Calculated properties

We ran r2SCAN+rVV10 on the reaction [C5H7O2]* + Ru(dmbd)(CO)3 → [C5H7O2]Ru(dmbd)(CO)2* + CO (Ru(dmbd)(CO)3 = tricarbonyl(2,3-dimethylbutadiene)ruthenium) at a full inhibitor layer of acetylacetone (enol) (bound by Hacac + NH2* → C5H7O2* + NH3; 3.4 per nm²), less one molecule per cell, on a-Si3N4 with 4.3 NH2/nm² and 4.3 NH/nm² (1.16 nm² cell) (remark: an unconfirmed saddle; one patch of a glass that a learned potential made; the slab has a lower form) and found that its TS bond length of the reacting Ru–O pair is 2.66 Å and its TS bond length of the reacting Ru–C pair is 2.52 Å.
When the reaction [CH3O3S]* + Ru(tmm)(CO)3 → [CH3O3S]Ru(tmm)(CO)2* + CO (Ru(tmm)(CO)3 = tricarbonyl(trimethylenemethane)ruthenium) at a full inhibitor layer of methanesulfonic acid (bound by MeSO3H → CH3SO3* + ½ H2; 5.4 per nm²), less one molecule per cell, on clean (111) facet of Cu (1.48 nm² cell) is calculated with r2SCAN+rVV10 (remark: the reference layer relaxed to a lower form), the TS bond length of the reacting Ru–O pair is 2.72 Å and the TS bond length of the reacting Ru–C pair is 2.81 Å.
We ran r2SCAN+rVV10 on the reaction Ru(tmm)(CO)3 → Ru(tmm)(CO)2* + CO (Ru(tmm)(CO)3 = tricarbonyl(trimethylenemethane)ruthenium) at a full inhibitor layer of butanoic acid (bound by nPrCOOH + OH* → C4H7O2* + H2O; 3.4 per nm²), less one molecule per cell, on a-SiO2 slab with 4.1 surface OH per nm² (1.45 nm² cell) (remark: an unconfirmed saddle; one patch of a glass that a learned potential made; the slab has a lower form) and found that its TS bond length of the reacting Ru–O pair is 2.83 Å and its TS bond length of the reacting Ru–C pair is 2.90 Å.
When the reaction RuO4 → RuO3* + O* at a full inhibitor layer of HCOOH (bound by HCOOH → CHO2* + ½ H2; 7.6 per nm²), less one molecule per cell, on clean (0001) facet of Ru (1.57 nm² cell) is calculated with r2SCAN+rVV10 (remark: its electronic state is in doubt; the inhibitors move aside, over an unknown barrier), the shorter reacting Ru-O distance at the transition state is 1.95 Å, the transition-state Ru-O distance of the reacting pairs, longer of the two is 2.14 Å and the reacting Ru···Ru separation at the saddle point is 2.70 Å.
We ran r2SCAN+rVV10 on the reaction [C5H13O2Si]* + Ru(tmm)(CO)3 → [C5H13O2Si]Ru(tmm)(CO)2* + CO (Ru(tmm)(CO)3 = tricarbonyl(trimethylenemethane)ruthenium) at a full inhibitor layer of trimethoxy(propyl)silane (bound by Si(nPr)(OMe)3 + H* → SiC5H13O2* + CH4O; 1.8 per nm²), less one molecule per cell, on O-terminated TiN(111) with 1 ML O on the sites of the next N layer and H on 1/3 of the O atoms (1.62 nm² cell) and found that its TS bond length of the reacting Ru–O pair is 2.83 Å and its TS bond length of the reacting Ru–C pair is 2.87 Å.